1. Cr3C2 (space group Cmcm), (110) surface, 10.7 Å film: GGA-PBEsol electronic DOS in a window of about ±0.2 eV centered on the Fermi energy 0.857 states/eV per atom
2. In6 Mg5 Sr1, (010) thin film, approximately 7 Å in thickness, {110}-oriented in the parent tetragonal frame, tin in place of the outermost indium: HSE06 hybrid DFT (remark: doubtful) electronic DOS in a window of about ±0.2 eV centered on the Fermi energy 0.447 states/eV per atom
3. Mg1 Ru6 V5 (space group Immm), (001) face, 18.9 Å slab: GGA-PBEsol electronic DOS in a window of about ±0.2 eV centered on the Fermi energy 0.978 states/eV per atom
4. Al2 Cu1 Ru1 (space group Fm-3m): HSE06 hybrid DFT electronic DOS in a window of about ±0.2 eV centered on the Fermi energy 0.315 states/eV per atom, mean magnitude of the group velocity on the Fermi surface 8.735 10⁵ m/s
5. Ca1 In2 Ni2 (space group C2/m): HSE06 hybrid DFT electronic DOS in a window of about ±0.2 eV centered on the Fermi energy 0.422 states/eV per atom
6. Mo1 N1 Ta1 (space group P4/nmm), (101) face, 5.7 Å slab: HSE06 hybrid DFT electronic DOS in a window of about ±0.2 eV centered on the Fermi energy 0.518 states/eV per atom
7. Co4Ga3Al (space group P4/mmm): PBEsol+SOC electronic DOS in a window of about ±0.2 eV centered on the Fermi energy 0.656 states/eV per atom
8. Rh1 S4 Ti2 (space group C2/m), (110) face, 9.7 Å slab: GGA-PBEsol electronic DOS in a window of about ±0.2 eV centered on the Fermi energy 0.464 states/eV per atom
9. Ce1 In1 Pt1 (space group P-62m), (10-10) face, 6.5 Å slab: r2SCAN meta-GGA electronic DOS in a window of about ±0.2 eV centered on the Fermi energy 2.803 states/eV per atom
10. Sn3 Sr1 Ti1 (space group P63/mmc), (11-20) face, 10.4 Å slab: HSE06 hybrid DFT electronic DOS in a window of about ±0.2 eV centered on the Fermi energy 0.482 states/eV per atom
11. Al3 Pd7 (space group C2/m), (110) face, 3.9 Å slab: GGA-PBEsol (remark: doubtful) electronic DOS in a window of about ±0.2 eV centered on the Fermi energy 0.395 states/eV per atom
12. TiCoGe (space group P63mc), (10-10) surface, 6.9 Å film: HSE06 hybrid DFT electronic DOS in a window of about ±0.2 eV centered on the Fermi energy 0.601 states/eV per atom
13. Pd3 Pt1 (space group P-6m2), (11-20) face, 8.2 Å slab: HSEsol (remark: doubtful) electronic DOS in a window of about ±0.2 eV centered on the Fermi energy 1.247 states/eV per atom
14. ScPt2In, (110) film, about 7 Å thick, with Al for the outermost In: DFT-LDA (remark: doubtful) electronic DOS in a window of about ±0.2 eV centered on the Fermi energy 0.383 states/eV per atom
15. Ag3CuAl3 (space group I4mm): HSE06 hybrid DFT electronic DOS in a window of about ±0.2 eV centered on the Fermi energy 0.224 states/eV per atom
16. Pd3 Se1 (space group Cmcm), (110) face, 13.6 Å slab: HSE06 hybrid DFT electronic DOS in a window of about ±0.2 eV centered on the Fermi energy 0.382 states/eV per atom
17. TaPd3, (10-10) film, about 14 Å thick ({10-10} on the underlying hexagonal axes), with Pt for the outermost Pd: GGA-PBEsol electronic DOS in a window of about ±0.2 eV centered on the Fermi energy 0.578 states/eV per atom
18. Ge1 Hf1 V1 (space group P4/nmm), (001) face, 7.2 Å slab: GGA-PBEsol electronic DOS in a window of about ±0.2 eV centered on the Fermi energy 1.341 states/eV per atom
19. Mg1 Pd1 Rh1 Sc1, (110) thin film, about 11 Å thick, with silver in place of the outermost magnesium: GGA-PBEsol electronic DOS in a window of about ±0.2 eV centered on the Fermi energy 0.406 states/eV per atom
20. Al2 Lu1 Ni1 (space group Cmcm), (001) face, 6.8 Å slab: r2SCAN meta-GGA electronic DOS in a window of about ±0.2 eV centered on the Fermi energy 0.669 states/eV per atom
21. MgPd4Sn2 (space group R-3m), (0001) surface, 21.7 Å film: HSE06 hybrid DFT electronic DOS in a window of about ±0.2 eV centered on the Fermi energy 0.360 states/eV per atom
22. Al3 Ga7 (space group C2/m), (100) face, 22.2 Å slab: r2SCAN meta-GGA (remark: doubtful) electronic DOS in a window of about ±0.2 eV centered on the Fermi energy 0.338 states/eV per atom
23. Bi2 La2 P1 Sc2 (space group I4/mmm), (100) face, 4.8 Å slab: r2SCAN meta-GGA electronic DOS in a window of about ±0.2 eV centered on the Fermi energy 1.218 states/eV per atom
24. Ru4 Ta5 W1 (space group P4/mmm), (110) face, 4.5 Å slab: HSE06 hybrid DFT electronic DOS in a window of about ±0.2 eV centered on the Fermi energy 0.731 states/eV per atom